DFT results

Fr2LiLuCl6 in Fm-3m / r2SCAN+rVV10 / number of 5d electrons per lutetium atom in filled states: 1.8 / number of 4f electrons per lutetium atom in filled states: 14 / Lu 4f-band center vs. VBM (occupied states): -2.55 eV / number of 3p electrons per chlorine atom in filled states: 5.6 / Cl 3p-band center vs. VBM (occupied states): -1.07 eV
Ca2BiF in P4/nmm / r2SCAN / number of 6s electrons per bismuth atom in filled states: 1.8 / Bi 6s-band center vs. VBM (occupied states): -10.12 eV / number of 6p electrons per bismuth atom in filled states: 5.0 / Bi 6p-band center vs. VBM (occupied states): -1.45 eV / number of 2p electrons per fluorine atom in filled states: 5.8 / F 2p-band center vs. VBM (occupied states): -7.70 eV
LiBaPuBr6 in P-31c / r2SCAN+U / number of 5p electrons per barium atom in filled states: 6.0 / Ba 5p-band center vs. VBM (occupied states): -12.19 eV / number of 6d electrons per plutonium atom in filled states: 1.8 / number of 5f electrons per plutonium atom in filled states: 5.2 / Pu 5f-band center vs. VBM (occupied states): -0.56 eV / number of 4p electrons per bromine atom in filled states: 5.5
Cs2TlTaO4 in Imm2 / r2SCAN / number of 5d electrons per tantalum atom in filled states: 2.6 / Ta 5d-band center vs. VBM (occupied states): -2.50 eV / number of 2p electrons per oxygen atom in filled states: 5.0 / O 2p-band center vs. VBM (occupied states): -1.55 eV
In2P2S6 in Pc / r2SCAN+rVV10 / number of 5s electrons per indium atom in filled states: 1.4 / In 5s-band center vs. VBM (occupied states): -3.93 eV / number of 5p electrons per indium atom in filled states: 1.2 / number of 3p electrons per phosphorus atom in filled states: 2.9 / number of 3p electrons per sulfur atom in filled states: 4.5 / S 3p-band center vs. VBM (occupied states): -3.48 eV
C22H16CoN14S2 in P-1 / r2SCAN+rVV10 / number of 1s electrons per hydrogen atom in filled states: 0.6 / H 1s-band center vs. VBM (occupied states): -7.68 eV / number of 3p electrons per sulfur atom in filled states: 4.4 / S 3p-band center vs. VBM (occupied states): -2.44 eV
RbBiTi2O6 in C2/c / r2SCAN / number of 4p electrons per rubidium atom in filled states: 6.0 / Rb 4p-band center vs. VBM (occupied states): -8.49 eV / number of 6s electrons per bismuth atom in filled states: 1.6 / Bi 6s-band center vs. VBM (occupied states): -7.52 eV / number of 6p electrons per bismuth atom in filled states: 1.3 / Bi 6p-band center vs. VBM (occupied states): -3.04 eV
CuHgSeBr in Pmma / r2SCAN+rVV10 / number of 4p electrons per bromine atom in filled states: 5.6 / Br 4p-band center vs. VBM (occupied states): -3.32 eV